Simulation summary

Calculations on the Te(As)-v(As) complex in GaAs (gallium(III) arsenide) (charge +2, atom: Te with 4 Ga at 2.66 to 2.94 Å, part of the defect) with r2SCAN yield a ground-state partial charge on tellurium from Bader analysis of -0.47 e. With DD-PBE0 on HSE06 geometries, we obtain for the Bi(Si) defect in Si2N2O (disilicon dinitride oxide) (space group Cmc21) (charge 0, spin 1/2, about C1 symmetry, nucleus: Si with 1 O at 1.61 Å and 3 N at 1.68 to 1.75 Å, 4.83 Å from the atom with the most spin) (remark: the isotropic part lacks core polarization) a ²⁹Si a_iso of 7.75 MHz and an A_dip(²⁹Si) (A∥ = A_iso + 2A_dip) of -1.32 MHz. Calculations on the Cl(Se)-v(W) complex in 2H-tungsten(IV) selenide (2H polytype, at the measured lattice, charge 0, C1 but nearly Cs symmetry) with r2SCAN (remark: the ground state's spin is unsure) yield a ⟨d(Cl–W)⟩ over 2 W neighbors of the defect Cl of 2.450 Å and a total spin magnetic moment of 1 μB. With LDA, we obtain for yttrium-doped Hf0.5Zr0.5O2, monoclinic P21/c polymorph, 12.5% cation-site substitution, 3.12% of O sites vacant as compensation (in-plane lattice fixed to the polar phase's (001) plane at +2% biaxial strain, most stable orientation of this phase, one Hf14Zr14Y4O62 special quasirandom structure) (remark: not checked against measurements) an energy referenced to the polar Pca21 film of -46.9 meV per formula unit.